Simulation summary

Compound, Symmetry, Case, Method, Remark, Result
rutile GeO2, P42/mnm, "Ag on Ge's site, net spin 1 μB at charge 0 and 2 μB at charge -1", HISS, such values missed their lab check, emission FWHM at 0 K for electron capture in charge state 0 0.69 eV; emission bandwidth at 0 K for hole capture by a center of charge -1 0.61 eV
WO2Cl2* + Si* → WO2Cl* + SiCl* at the Si-terminated (112) facet of tetragonal WSi2 with 14.5 Si per nm² already preadsorbed, -, surface cell area 1.24 nm², harmonic transition-state theory on rev-vdW-DF2, "this method missed its lab check on clean surfaces' barriers; the surface itself rearranges; the search may have missed a lower arrangement of the layer; only an estimate, as no saddle converged; may be too fast, as any rise to the separated fragments isn't counted", "log10(kf/s⁻¹) at 200 °C, per site at unit coverages 3.9; log10(kf/s⁻¹) at 300 °C, per site at unit coverages 5.3; log10(kf/s⁻¹) at 400 °C, per site at unit coverages 6.3"
TiAl3, I4/mmm, "P trapped at a vacancy of Al, the lowest of the inequivalent Al sites, P next to 4 Ti and 8 Al, including the vacancy's formation, P taken from PH3 with release of H2, removed Al referred to the pure element", r2SCAN+rVV10 on rescaled r2SCAN geometries, not checked against measurements, E_sol (no ZPE) -0.67 eV; E_sol incl. r2SCAN ZPE -0.86 eV
MgO, Fm-3m, "O_i defect, C2h, q = +1", PBEsol at r2SCAN's lattice, -, d(O–O) at the defect 1.370 Å
Br-covered Ta(110) (0.8 Br atoms per nm² on the terrace), -, "etch step *Ta + *Br → TaBr(g) (the Ta is an adatom, and takes Br from the terrace), 1.23 nm² surface cell", transition-state theory on r2SCAN+rVV10, not checked against measurements; a higher saddle may lie on the way; the products lie above the transition state, log10[k(25 °C)/s⁻¹] for crossing the barrier 5.3; log10[k(250 °C)/s⁻¹] for crossing the barrier 8.4; log10[k(600 °C)/s⁻¹] for crossing the barrier 10.0
amorphous InGaZnO4 with 6.9 OH groups/nm², -, "C atom (in a molecule with no bond to the surface; bonded to O and W; one of 6 alike) of intact adsorbed W(CO)6, θ = 0.86 nm⁻²", HSE06 ΔSCF on r2SCAN+rVV10 geometries, "its lab check passed, but had no case like this; one small patch, and a learned potential made the glass; the surface is metastable, as it has a lower form", "C 1s core-level binding energy (CLBE, from the surface's pre-adsorption vacuum level, aligned to one measured peak) 292.75 eV"
β-Si3N4(0001) functionalized with 6.0 NH2 and 6.0 NH per square nanometer, -, "reaction N-AlMe(OiPr)* + N2H4 → N-Al(OiPr)(NHNH2)* + CH4 (co-reactant's ligand exchange; following N-H* + AlMe2(OiPr) → N-AlMe(OiPr)* + CH4; the grafted Al is bonded to one N and two NH2 of the surface), 1.50 nm² supercell", transition-state theory on r2SCAN+rVV10, this method missed its lab check on barriers; a lower path may exist, log10 of the gas-surface reaction rate per available site (s⁻¹) at a reactant partial pressure of 1 Torr and 100 °C -6.0; log10 of the gas-surface reaction rate per available site (s⁻¹) at a reactant partial pressure of 1 Torr and 200 °C -4.1; log10 of the gas-surface reaction rate per available site (s⁻¹) at a reactant partial pressure of 1 Torr and 300 °C -2.8; log10 of the gas-surface reaction rate per available site (s⁻¹) at a reactant partial pressure of 1 Torr and 400 °C -1.9; common logarithm of the rate coefficient in s⁻¹ for reaction from the adsorbed state at T = 100 °C -2.4; common logarithm of the rate coefficient in s⁻¹ for reaction from the adsorbed state at T = 200 °C 1.0
CF2 on the pristine SrO-terminated (001) surface of tetragonal SrTiO3, -, "coverage 0.83 × 10¹⁴ cm⁻², molecular state", r2SCAN+rVV10, "partly dissociated, with a bond stretched by over 18%; the real surface's reconstruction is left out; at best metastable, as a reacted form is lower in r2SCAN+rVV10", surface distortion energy 0.86 eV; adsorbate distortion energy 1.66 eV; ΔE_int of the deformed adsorbate and slab -5.56 eV; nonlocal dispersion component of E_ads -0.14 eV; ΔZPE_ads 0.03 eV; maximum harmonic frequency of the adsorbate 1263 cm⁻¹